First-principles data

Task: estimate the rev-vdW-DF2 result for adsorbed CHCHCCH on Cu(111).
Answer: Bader net charge Q_ads -0.92 e, change in work function due to adsorption of one adsorbate per 0.9 nm² -0.65 eV and highest harmonic vibrational frequency of the adsorbate 2982 cm^-1

Q: What does r2SCAN+rVV10 give for an O atom (in C4H10AlO4; bonded to C and Al; accepting an H bond from O) of the adsorbed product of the step O-AlMe(OiPr)* + O3 → O-Al(OiPr)(OOOMe)* (earlier: AlMe2(OiPr) monomer binds at O-H and loses Me as CH4) on α-cristobalite SiO2(101) with 4.9 single silanols per nm² (coverage 0.61 per nm²) (remark: the product may have lower forms)?
A: The r(O-C) is 1.44 Å, the r(O-Al) is 1.72 Å, the H···A distance as acceptor A in O–H···A is 1.58 Å and the height z (z = 0 at the top heavy atom of the adsorbate-free surface) is 1.3 Å.

Q: What does PBE0-D3(BJ) on r2SCAN+rVV10 geometries give for the reaction Si-O + H2 → Si-H + H-O of one molecule with one Si-O bond in amorphous SiOCN with 11 at.% H (Si40O40N18C10H14 model) (at a representative 1.63 Å Si–O bond, attacked Si coordinated by 2 O, 1 N and 1 C, leaving O by 2 Si, Si–O–Si angle 126°) (remark: the glass is a bond-switching model)?
A: The calculated band gap Eg at Γ of the pristine host (no molecule present) is 6.46 eV and the calculated Γ-point band gap of the supercell in the pre-reaction complex is 6.54 eV.

Task: estimate the detailed balance with unit sticking on RPBE//rev-vdW-DF2 result for SiCl2 adsorbed on Co/Si-terminated CoSi2(110) (remark: the same calculation in rev-vdW-DF2 missed its lab check on binding energies).
Answer: log10 of the desorption rate constant in s⁻¹ at 200 °C 1.6, log10 of the desorption rate constant in s⁻¹ at 300 °C 4.2 and log10 of the desorption rate constant in s⁻¹ at 400 °C 6.0

Q: What does rev-vdW-DF2 give for the C_Mo defect 4.6 Å below the Mo(100) surface (optimized geometry has C off its nominal site)?
A: The C z-coordinate relative to the top atoms of the clean slab (positive towards vacuum) is -3.16 Å, the Δr(C) relative to the lattice site is 1.44 Å, the closest carbon–molybdenum contact distance is 2.09 Å, the q_Bader(C) is -1.24 e and the maximum atomic displacement d_max in the host is 0.44 Å.

Q: What does LAK on r2SCAN geometries give for an O atom (bonded to 3 In and 1 Zn; 3.30 Å from the defect) at interstitial H (charge +1; as a hydroxyl; nearest metals In at 2.5 Å, In at 2.7 Å, In at 2.7 Å, Zn at 2.8 Å and Zn at 2.9 Å) in a-InZnO (In:Zn = 1:1) (remark: such values missed their lab check; a learned potential made the glass; includes a lasting rearrangement of the glass)?
A: The ¹⁷O C_Q is -2.07 MHz.

Q: What does LAK give for Cu5Sn2S7 (C2) (r2SCAN structure, axes b < c < a)?
A: The average carrier speed at the Fermi level is 2.87 ×10⁵ m/s.

Q: What does RPBE on rescaled rev-vdW-DF2 geometries give for the P_Nb defect 4.6 Å below the Nb(110) surface (remark: the same calculation in rev-vdW-DF2 missed its lab check on pure metals)?
A: The P-on-Nb defect formation energy E_f (chemical potentials: gas-phase PH3 − 3/2 H2 for P, elemental solid for Nb) is -0.90 eV.